Calculated properties

With HISS, we obtain for a neutral Zn-site vacancy (8-fold site) in Ca<sub>2</sub>Pt<sub>4</sub>Zn<sub>3</sub>Sn in P-4m2 (30-atom host supercell) a near-Fermi-level density of states (DOS, window half-width ≈ 0.4 eV) of 0.276 states/eV per atom.
With HSE06 hybrid DFT, we obtain for the (001) facet of YbAu<sub>3</sub> in Pmmn (10.4 Å thick film) (remark: doubtful) a near-Fermi-level density of states (DOS, window half-width ≈ 0.2 eV) of 0.281 states/eV per atom.
Calculations on Zn2Sn2P3Sb in P1 with SevenNet-0 (machine-learned potential) yield a volume of 25.2 Å3/atom.
With DFT (PBEsol), we obtain for Zr<sub>4</sub>As<sub>3</sub>N in Pm-3m (remark: doubtful: the cell and its end members may not have kept one structure) an enthalpy of mixing ΔH<sub>mix</sub> from the Fm-3m end members ZrN and ZrAs of 375.8 meV atom⁻¹.
Calculations on CaY<sub>2</sub>Te<sub>3</sub> in Immm with PET-MAD-S 1.6 (machine-learned potential) yield a volume of 30.2 Å3/atom.
With DFT-LDA, we obtain for the (10-11) facet of Au<sub>6</sub>Zn<sub>8</sub>Ga in R-3 (11.9 Å thick film) (remark: doubtful: it includes the strain energy of another functional's geometry) a surface energy γ of 1.09 J m⁻².
With DFT (PBEsol), we obtain for Ba<sub>3</sub>Hf<sub>2</sub>MnO<sub>9</sub> in P-3m1 a calculated largest gap near E<sub>F</sub> of 1.633 eV and a calculated E<sub>gap</sub> (HOMO-LUMO) of 1.633 eV.
Calculations on a neutral Hf self-interstitial in Hf<sub>4</sub>Bi<sub>2</sub>AsP in P-3m1 (relative to the pure elements, supercell of 32 atoms) with optB86b-vdW (remark: doubtful: it includes the strain energy of another functional's geometry) yield an E<sub>form</sub> of 3.84 eV.
Calculations on BaPtGa<sub>3</sub> in I4mm with optB88-vdW (remark: doubtful: it includes the strain energy of another functional's geometry) yield a formation enthalpy of -0.68 eV/atom.
With r2SCAN meta-GGA, we obtain for a neutral Ru antisite on the Rh site (next to 2 Pt, 6 Rh and 4 Ru) in Ru<sub>5</sub>Rh<sub>4</sub>Pt in Pm (relative to the pure elements, supercell of 40 atoms) an E<sub>form</sub> of -0.03 eV.
With HSE03, we obtain for Ti<sub>2</sub>Ta<sub>2</sub>AlC<sub>3</sub> in P3m1 a B<sub>0</sub> of 220 GPa.
With TPSS, we obtain for a neutral Bi vacancy (site 1 of 3) in MgBi4O8 in P-1 (26-atom cell, from the pure elements) (remark: doubtful: it includes the strain energy of another functional's geometry) an E<sub>form</sub> of 5.63 eV.